First-principles data

We ran HSE06 ΔSCF on r²SCAN+rVV10 geometries on a C atom (in C8H21HfN2O2; bonded to 3 H and C; one of 2 alike) of the adsorbed product of the step O-Hf(NEtMe)3* + glycol → O-Hf(NEtMe)2(OCH2CH2OH)* + HNEtMe (earlier: Hf(NEtMe)4 binds at O-H and loses NEtMe as HNEtMe) on α-cristobalite SiO2 (101) with silanol number αOH = 4.9 nm⁻² (single silanols) (adsorbed at a surface density of 0.61 × 10¹⁴ per cm²) (remark: not checked against measurements; the product may have lower forms) and found that its core-level C 1s binding-energy shift (relative to C bonded to 3 H and C in gaseous Hf(NEtMe)4) is -0.21 eV.

When a C atom (in CO; bonded to O, and to Ir of the surface) of reacted COS (split into CO (on Ir) and S (on Ir)) on clean (111) surface of iridium (adsorbed at a surface density of 0.98 × 10¹⁴ per cm²) is calculated with PBEsol ΔSCF on r²SCAN+rVV10 geometries (remark: not checked against measurements; other products may be lower), the core-level C 1s binding-energy shift (relative to C bonded to O and S in gaseous COS, after adding the adsorbate-free surface's work function) is -3.44 eV.

When a C atom (bonded to H and 2 C; one of 3 alike) of intact adsorbed pyridine on Si(100)-(2×1), with one F on each dimer atom (coverage 0.85 per nm²) is calculated with HSE06 ΔSCF on r²SCAN+rVV10 geometries (remark: not checked against measurements; at best metastable, as a reacted form is lower; less sure, as electrons probably drifted into a level that the hole pulls down), the core-level C 1s binding-energy shift (relative to C bonded to H and 2 C in gaseous pyridine, 1.39 and 1.39 Å from its heavy neighbours) is 1.09 eV.

We ran HSE06 ΔSCF on r²SCAN+rVV10 geometries on a C atom (bonded to 3 H and N; one of 6 alike) of intact adsorbed SiH(NMe2)3 on pristine am-InGaZnO4 surface (adsorbed at a surface density of 0.86 × 10¹⁴ per cm²) (remark: not checked against measurements; one small patch, and a learned potential made the glass; at best metastable, as a reacted form is lower; a bond of the surface opens) and found that its core-level C 1s binding-energy shift (relative to C bonded to 3 H and N in gaseous SiH(NMe2)3) is 0.37 eV.

When a C atom (bonded to H and 2 C, and to Ru of the surface) of intact adsorbed hexafluoroacetylacetone (enol) on bare RuAl(110) (coverage 1.00 per nm²) is calculated with RPBE ΔSCF on r²SCAN+rVV10 geometries (remark: not checked against measurements), the core-level C 1s binding-energy shift (relative to C bonded to H and 2 C in gaseous Hhfac, after adding the adsorbate-free surface's work function) is -2.75 eV.

We ran r²SCAN ΔSCF on r²SCAN+rVV10 geometries on a C atom (in CH3Al; bonded to 3 H and Al) of reacted AlMe3 (split into CH3Al (on Ru) and 2 × CH3 (on Ru)) on bare Ru(0001) (coverage 0.99 per nm²) (remark: not checked against measurements; other products may be lower) and found that its core-level C 1s binding-energy shift (relative to C bonded to 3 H and Al in gaseous AlMe3, after adding the adsorbate-free surface's work function) is -0.91 eV, its initial-state part of the C 1s shift (relative to C bonded to 3 H and Al in gaseous AlMe3, after adding the adsorbate-free surface's work function) is 1.14 eV and its final-state (screening) part of the C 1s shift (relative to C bonded to 3 H and Al in gaseous AlMe3, after adding the adsorbate-free surface's work function) is -2.05 eV.

When a C atom (bonded to 3 H and Ga; C-Ga 1.99 Å) of intact adsorbed GaMe3 on clean m-HfO2(-111) (adsorbed at a surface density of 0.76 × 10¹⁴ per cm²) is calculated with PBEsol ΔSCF on r²SCAN+rVV10 geometries (remark: not checked against measurements), the core-level C 1s binding-energy shift (relative to C bonded to 3 H and Ga in gaseous GaMe3) is -1.04 eV.

When a C atom (in C4HF5, which has no bond to the surface; bonded to 2 F and C; one of 2 alike) of reacted hexafluorobutadiene (split into C4HF5 (with H from the slab, with no bond to the surface) and HF (with H from the slab, with no bond to the surface)) on (111) surface of TiN with a full oxygen overlayer where the next nitrogen layer would lie and hydrogen on every third oxygen atom (adsorbed at a surface density of 1.08 × 10¹⁴ per cm²) is calculated with PBEsol ΔSCF on r²SCAN+rVV10 geometries (remark: not checked against measurements; an idealized termination; other products may be lower; a charge-transfer final state, so the main line may lie higher), the core-level C 1s binding-energy shift (relative to C bonded to 2 F and C in gaseous C4F6, after adding the adsorbate-free surface's work function) is -3.92 eV.

We ran HSE06 ΔSCF on r²SCAN geometries on interstitial N neighboring interstitial H (N_i–H_i) in 4H-CSi (4H polytype, charge 0, on the C site with 4 Si at 1.88 to 1.90 Å, atom: C with 1 H at 1.09 Å, 1 N at 1.41 Å and 2 Si at 1.81 Å, 1.1 Å from the defect) (remark: such values missed their lab check; it made C-H's shift too negative) and found that its core-level C 1s binding-energy shift (relative to the same site in the perfect crystal) is 0.67 eV and its core-level C 1s binding-energy shift (relative to the mean over C's sites in the perfect crystal) is 0.65 eV.

We ran HSE06 ΔSCF on r²SCAN+rVV10 geometries on a C atom (bonded to 2 C and N) of intact adsorbed aniline on clean (10-10)-oriented GaN surface (adsorbed at a surface density of 1.01 × 10¹⁴ per cm²) (remark: not checked against measurements; less sure, as electrons probably drifted into a level that the hole pulls down) and found that its core-level C 1s binding-energy shift (relative to C bonded to N and 2 C in gaseous aniline) is 0.11 eV.

When a C atom (bonded to H and 2 C) of intact adsorbed hexafluoroacetylacetone (enol) on clean, dimerized Si0.5Ge0.5(100) with p(2x2) dimer buckling (adsorbed at a surface density of 0.82 × 10¹⁴ per cm²) is calculated with HSE06 ΔSCF on r²SCAN+rVV10 geometries (remark: not checked against measurements; one random arrangement of the alloy; less sure, as electrons probably drifted into a level that the hole pulls down), the core-level C 1s binding-energy shift (relative to C bonded to H and 2 C in gaseous Hhfac) is -2.22 eV.

We ran r²SCAN ΔSCF on substitutional C on the O site neighboring substitutional C on the Al site (C_O–C_Al) in corundum (Al2O3) (charge -1, atom: C with 1 C at 1.32 Å and 3 Al at 1.94 to 2.08 Å, part of the defect) (remark: such values missed their lab check; less sure, as charge may have moved towards the hole) and found that its core-level C 1s binding-energy shift (relative to C on Al's site at charge +1) is -10.67 eV and its final-state (screening) part of the C 1s shift (relative to C on Al's site at charge +1) is -0.48 eV.